DFT results

DFT-LDA predicts that monoclinic YNb intermetallic (Cm, #8) (remark: doubtful: it includes the strain energy of another functional's geometry) has a formation energy of 0.33 eV per atom.
GFN1-xTB (tight binding) gives WMo3S3Se5 (P3m1) (+2.4% biaxial strain in the (0001) plane, other dimensions held) an electron effective mass of 0.95 electron masses.
GFN1-xTB (tight binding) predicts that GeSi2 (P-3m1) has a volume of 22.6 Å³ per atom.
DFT (PBEsol) predicts that BaSrHf2O6 (P4/mmm) (+2% uniaxial strain along [001]) has a lattice constant a of 4.119 Å, a lattice constant c of 8.431 Å, a density of 7.870 g/cm³, a mean distance to the nearest neighbour of 2.239 Å, a shortest distance from Sr to its first shell of neighbours of 2.908 Å and a longest distance from Sr to its first shell of neighbours of 2.913 Å.
DFT (PBE) predicts that monoclinic ordered CuCl0.25I0.75 (Cm, #8) has a hole mass (harmonic mean over directions) of 0.498 m_e.
DFT (PBE) predicts that CdCuAl4O8 (F-43m) has a density of 4.722 g/cm³, a mean distance to the nearest neighbour of 1.956 Å, a lattice constant a of 8.337 Å and a mean distance from the Cu site to its 4 nearest neighbours of 2.027 Å.
RPBE gives rhombohedral ordered Mg0.5Cd0.5Se (R3m, #160) ((10-10) biaxial strain, ε = -1%) a volume of 29.1 Å³ per atom.
rev-vdW-DF2 predicts that PtPdTe2S2 (Pm) (+1.6% biaxial strain in the (001) plane) has a volume of 21.1 Å³ per atom.
rVV10 predicts that tetragonal ThCo2Sn2 intermetallic (P4/nmm, #129) (AFM stacking of FM (110) layers) (remark: doubtful: it includes the strain energy of another functional's geometry) has an energy relative to the ferromagnetic start of -0.03 meV per Co atom.
EAM (force field) predicts that platinum has a shear modulus (Hill average) of 62.13 GPa, a Young's modulus (Hill average) of 173.6 GPa, an elastic constant C11 of 341.8 GPa, an elastic constant C12 of 250.0 GPa and an elastic constant C44 of 76.08 GPa. In the lab, it shows a shear modulus of 64 GPa (approximate, depends on sample preparation), a Young's modulus of 171 GPa (face-centered cubic), a C11 of 347 GPa (fcc), a C12 of 251 GPa (fcc) and a C44 of 77 GPa (fcc).
rigid-ion Morse (force field) gives orthorhombic ordered Sn0.5Ge0.25Si0.25O2 (Pmmm, #47) (remark: without LO-TO splitting) a highest zone-center phonon of 937 cm⁻¹.
PW91 predicts that tetragonal strontium zirconium niobium oxide (Sr2ZrNbO6) (P4/mmm, #123) (remark: doubtful: it includes the strain energy of another functional's geometry) has a formation energy of -3.21 eV per atom.
r2SCAN meta-GGA gives B11 TiCu a density of states at the Fermi level of 0.586 states/eV per atom and a mean Fermi velocity of 3.965 10⁵ m/s.
GLLB-SC predicts that In2AlP3 (P3m1) (+1.6% uniaxial strain along [0001]) has a hole mass (harmonic mean over directions) of 0.250 m_e.
PET-OMAD-S (machine-learned potential) predicts that monoclinic gallium aluminum tin oxide (Ga2Al2SnO8) (C2/m, #12) (under uniaxial strain of +3% in the [001] direction, other dimensions fixed) has an energy relative to the unstrained cell of 9.004 meV/atom and a uniaxial stress, positive in tension of 8.644 GPa.
DFT (PBEsol) gives rhombohedral ordered In0.5Al1.5O3 (R3, #146) (ε_biax = +2.4% in the (0001) plane, all other strains zero) a mean in-plane stress, positive in tension of 12.23 GPa.
PET-OMat-S (machine-learned potential) predicts that HfZr2NbO8 (P-4m2) (remark: without LO-TO splitting) has a highest zone-center phonon of 673 cm⁻¹.
r2SCAN meta-GGA gives spinel cadmium stannate (remark: doubtful: it includes the strain energy of another functional's geometry) a formation energy of -1.45 eV per atom.
PET-MAD-S 1.6 (machine-learned potential) predicts that a sheet of HfZrSe4 (+2% biaxial strain in its plane) has a lowest optical phonon at the zone centre (negative if imaginary) of 53.72 cm⁻¹.
r2SCAN meta-GGA gives La3AlO6 (Pm) (remark: doubtful) a hole mass (harmonic mean over directions) of 5.438 m_e.
SevenNet-0 (machine-learned potential) predicts that orthorhombic ordered Ca0.5Sr0.5RuO3 (Imm2, #44) has a volume of 12.2 Å³ per atom.
DFT (PBE) predicts that orthorhombic IrCo2 intermetallic (Immm, #71) ((010) biaxial strain, ε = +1.5%) has a magnetic moment of 0.00 μB per atom.
revPBE gives hexagonal titanium niobium aluminum carbide (TiNbAlC) (P-6m2, #187) (P-6m2-ordered, unlike-pair fraction 0%) (remark: doubtful: it includes the strain energy of another functional's geometry) an energy relative to the P-3m1 order of 2.513 meV/atom.
DFT (PBE) predicts that orthorhombic barium lead zirconium oxide (BaPbZr2O6) (Pmm2, #25) ((100) biaxial strain, ε = +1.5%) (remark: doubtful) has a hole mass (harmonic mean over directions) of 1.610 m_e.
DFT (PBEsol) gives Hf2TiNbO8 (P2) a magnetic moment of 0.06 μB per atom.
HSE06@PBE gives SnSi4C5 (P3m1) a calculated band gap of 1.84 eV.
DFT (PBEsol) gives orthorhombic iron nickel oxide (Fe2Ni2O) (Cmmm, #65) a density of states within about 0.2 eV of the Fermi level of 0.696 states/eV per atom, a spin polarisation near the Fermi level of -54.02 % and a largest spin moment on one atom of 2.903 μB.
PW91 predicts that a two-dimensional (2D) nanosheet of CuC2N2Se2 (fixed CuC2N2S2 cell) has a work function of 5.17 eV.
DFT (PBE) predicts that rhombohedral KAgBrI (R3m, #160) (0.5 GPa) has a change in volume of -2.528 %.
r2SCAN meta-GGA predicts that tetragonal barium titanium ruthenium oxide (Ba2TiRuO6) (P4/mmm, #123) (remark: doubtful) has a formation energy of -2.72 eV per atom.
revTPSS gives rhombohedral potassium tin phosphide (K4SnP2) (R-3m, #166) a volume of 37.3 Å³ per atom.
DFT-LDA gives rhombohedral BeGeAs2 (R3m, #160) a volume of 19.4 Å³ per atom.